First-principles data

rs-MgO (16-f.u. supercell, 4 Mg replaced with Cd) (one quasi-random cell, stress-free, space group P1, pseudocubic axes a ≤ b ≤ c) was studied in LDA (remark: not checked against measurements; includes local shifts around the defects), where its avg. Mg polar shift ∥ a equals 0.001 Å, its b component of the average Mg polar displacement equals 0.000 Å, its mean polar off-centring of magnesium along the c axis equals 0.000 Å and its ionic polarisation using formal charges equals 0.0 μC cm⁻².